DFT results

## Ni2Al3 [P-3m1], solute Rh atoms, element-rich limits at μi = μi(pure element) or where a vacancy formation energy reaches zero, other compounds neglected
PBEsol on r2SCAN geometries results
remark: the same calculation in r2SCAN missed its lab check; this route is in doubt
equilibrium activation energy of diffusion by Al vacancies, from its most stable site (Ni-rich): 3.62 eV
equilibrium activation energy of diffusion by Al vacancies, from its most stable site (Al-rich): 7.24 eV

## rhodium aluminide [Pm-3m], solute Au atoms, element-rich limits at μi = μi(pure element) or where a vacancy formation energy reaches zero, other compounds neglected
r2SCAN results
remark: this method missed its lab check
equilibrium activation energy of diffusion by Al vacancies, from its most stable site (Rh-rich): 2.76 eV
equilibrium activation energy of diffusion by Al vacancies, from its most stable site (Al-rich): 6.21 eV